Task: estimate the HSE06 on r2SCAN geometries result for a Ga atom (bonded to 5 O; 3.18 Å from the defect) at interstitial H (charge -1; as H on metal; nearest metals Ga at 1.6 Å, Zn at 2.9 Å, Ga at 3.2 Å, In at 3.2 Å and Ga at 3.3 Å) in InGaZnO4 with an amorphous structure (remark: such values missed their lab check; a learned potential made the glass; usually not the lowest form at this charge).
Answer: ⁷¹Ga quadrupole coupling constant (C_Q) -20.8 MHz